Calculated properties

BaS2O6F2 [P-3m1] by r²SCAN -> density 3.06 g/cm³, energy above competing phases -14 meV/atom, cohesive energy 4.49 eV/atom
SmTm9Bi2Pt2Sn7Ge2SiO42 [C2/m] by r²SCAN -> bulk modulus 200 GPa
bismuth indium sulfide (BiInS2) [I-42d] by r²SCAN+rVV10 -> density 5.32 g/cm³, energy above competing phases 198 meV/atom, cohesive energy 3.22 eV/atom, states at Fermi level 0.02 per eV per atom
potassium sodium nickel oxide (K3Na3Ni4O8) [P1] by r²SCAN -> bulk modulus 35 GPa
NaCoPtO4 [Imma] by HSE -> calculated least direct gap 3.65 eV
vanadium tungsten oxide (V2WO8) [Pmmn] by r²SCAN+U -> density 4.82 g/cm³, energy above competing phases 25 meV/atom
intermetallic LiCd3 [Pm-3m] by DFT-LDA -> volume 18.3 Å³/atom
(110) AuCu3-type YbSn3 surface by r²SCAN -> surface energy 0.64 J/m2